Calculated properties

PBE0-D3(BJ) predicts that the gas-phase reaction ZnMe(NHEt) → ZnMe + NHEt (remark: not checked against measurements) has a bond dissociation energy at 298 K (as an enthalpy) of 304.5 kJ mol⁻¹ and a ΔrS(298 K, 1 bar) of 150 J/(mol K).

CCSD(T)//PBE0-D3(BJ) predicts that the gas-phase reaction InCl2(NMe2) → InCl2 + NMe2 (remark: not checked against measurements) has a bond dissociation energy at 298 K (as an enthalpy) of 238.9 kJ mol⁻¹.

r²SCAN-D4//PBE0-D3(BJ) predicts that the gas-phase reaction Si(OH)(OMe)3 → Si(OMe)3 + OH (remark: not checked against measurements) has a bond dissociation energy at 298 K (as an enthalpy) of 548.5 kJ mol⁻¹.

r²SCAN-D4//PBE0-D3(BJ) predicts that the gas-phase reaction MoF5(NHtBu) → MoF5 + NHtBu (remark: not checked against measurements) has a bond dissociation energy at 298 K (as an enthalpy) of 232.5 kJ mol⁻¹.

CCSD(T)//PBE0-D3(BJ) predicts that the gas-phase reaction MoF5(NH2) → MoF5 + NH2 (remark: not checked against measurements) has a bond dissociation energy at 298 K (as an enthalpy) of 221.7 kJ mol⁻¹.

ωB97M-V//PBE0-D3(BJ) gives the gas-phase reaction Rh(EtCp)(C2H4)2 → Rh(C2H4)2 + EtCp (remark: not checked against measurements; unsure, as CCSD(T) disagrees) a bond dissociation energy at 298 K (as an enthalpy) of 325.4 kJ mol⁻¹, a ΔG (298 K, 1 bar) of 262 kJ mol⁻¹, a ΔG (500 K, 1 bar) of 219 kJ mol⁻¹ and a ΔG (700 K, 1 bar) of 176 kJ mol⁻¹.

PBE0-D3(BJ) gives the gas-phase reaction Ru(tBu-amd)2(CO)2 → Ru(tBu-amd)2(CO) + CO (tBu-amd: N,N'-di-tert-butylacetamidinato) (remark: this method missed its lab check) a bond dissociation energy at 298 K (as an enthalpy) of 192.3 kJ mol⁻¹ and a ΔrS(298 K, 1 bar) of 178 J/(mol K).

ωB97M(2)//PBE0-D3(BJ) predicts that the gas-phase reaction CuCp(C2H4) → CuCp + C2H4 (remark: this method missed its lab check) has a bond dissociation energy at 298 K (as an enthalpy) of 198.2 kJ mol⁻¹.

ωB97M(2)//PBE0-D3(BJ) gives the gas-phase reaction Ge(CF3)Cl3 → GeCl3 + CF3 a bond dissociation energy at 298 K (as an enthalpy) of 291.5 kJ mol⁻¹.

CCSD(T)//PBE0-D3(BJ) gives the gas-phase reaction La(NH2)3 → La(NH2)2 + NH2 (remark: not checked against measurements) a bond dissociation energy at 298 K (as an enthalpy) of 385.1 kJ mol⁻¹.

ωB97M(2)//PBE0-D3(BJ) predicts that the gas-phase reaction Sb(iBu)3 → Sb(iBu)2 + iBu has a bond dissociation energy at 298 K (as an enthalpy) of 246.7 kJ mol⁻¹.

ωB97M-V//PBE0-D3(BJ) in PySCF gives the gas-phase reaction AlMe2(dmae) → AlMe2 + dmae (dmae: 2-dimethylaminoethoxo) (remark: not checked against measurements) a bond dissociation energy at 298 K (as an enthalpy) of 581.2 kJ mol⁻¹.

ωB97M(2)//PBE0-D3(BJ) gives the gas-phase reaction WF5(OH) → WF4(OH) + F a bond dissociation energy at 298 K (as an enthalpy) of 461.1 kJ mol⁻¹.

CCSD(T)//PBE0-D3(BJ) gives the gas-phase reaction ScCl2(NEt2) → ScCl2 + NEt2 (remark: not checked against measurements) a bond dissociation energy at 298 K (as an enthalpy) of 395.7 kJ mol⁻¹.

CCSD(T)//PBE0-D3(BJ) predicts that the gas-phase reaction ZnF(OH) → Zn(OH) + F has a bond dissociation energy at 298 K (as an enthalpy) of 518.6 kJ mol⁻¹.

r²SCAN-D4//PBE0-D3(BJ) gives the gas-phase reaction AlMe2Cl(thf) → AlMe2Cl + THF (thf: tetrahydrofuran) (remark: this method missed its lab check) a bond dissociation energy at 298 K (as an enthalpy) of 115.3 kJ mol⁻¹.

ωB97M(2)//PBE0-D3(BJ) gives the gas-phase reaction BiMe2Et → BiMe2 + Et (remark: not checked against measurements) a bond dissociation energy at 298 K (as an enthalpy) of 205.7 kJ mol⁻¹.

r²SCAN-D4//PBE0-D3(BJ) predicts that the gas-phase reaction MnCp(C2H4)(CO)2 → MnCp(CO)2 + C2H4 (remark: this method missed its lab check; a ground state's spin is unsure) has a bond dissociation energy at 298 K (as an enthalpy) of 146.0 kJ mol⁻¹.

r²SCAN-D4//PBE0-D3(BJ) predicts that the gas-phase reaction HfCl3(OAc) → HfCl3 + OAc (remark: not checked against measurements) has a bond dissociation energy at 298 K (as an enthalpy) of 510.6 kJ mol⁻¹.

r²SCAN-D4//PBE0-D3(BJ) predicts that the gas-phase reaction ZnCl(NMe2) → Zn(NMe2) + Cl has a bond dissociation energy at 298 K (as an enthalpy) of 437.8 kJ mol⁻¹.

PBE0-D3(BJ) predicts that the gas-phase reaction Ru(hfac)3 → Ru(hfac)2 + hfac (hfac: hexafluoroacetylacetonato) (remark: not checked against measurements) has a bond dissociation energy at 298 K (as an enthalpy) of 325.7 kJ mol⁻¹ and a ΔrS(298 K, 1 bar) of 236 J/(mol K).

ωB97M-V//PBE0-D3(BJ) predicts that the gas-phase reaction BiCl2(NMe2) → BiCl2 + NMe2 (remark: not checked against measurements) has a bond dissociation energy at 298 K (as an enthalpy) of 181.6 kJ mol⁻¹, a ΔG (298 K, 1 bar) of 128 kJ mol⁻¹, a ΔG (500 K, 1 bar) of 91 kJ mol⁻¹ and a ΔG (700 K, 1 bar) of 55 kJ mol⁻¹.

ωB97M-V//PBE0-D3(BJ) predicts that the gas-phase reaction BH2Ph → BH2 + Ph (remark: not checked against measurements) has a bond dissociation energy at 298 K (as an enthalpy) of 511.8 kJ mol⁻¹, a ΔG (298 K, 1 bar) of 461 kJ mol⁻¹, a ΔG (500 K, 1 bar) of 427 kJ mol⁻¹ and a ΔG (700 K, 1 bar) of 393 kJ mol⁻¹.

PBE0-D3(BJ) gives the gas-phase reaction SnF4(NCMe) → SnF4 + MeCN (NCMe: acetonitrile) (remark: not checked against measurements) a bond dissociation energy at 298 K (as an enthalpy) of 70.2 kJ mol⁻¹ and a ΔrS(298 K, 1 bar) of 130 J/(mol K).